r2SCAN meta-GGA run on an O vacancy near the interface of amorphous Al2O3 on β-Ga2O3(-201), 1.1 Å into the amorphous Al2O3 from interface 1 (remark: one site in one model; shallow levels aren't counted; a lower structure may be missing) finished: stable charge with the Fermi level at the VBM of β-Ga2O3 = 2 e, stable charge with the Fermi level at the CBM of β-Ga2O3 = 0.00 e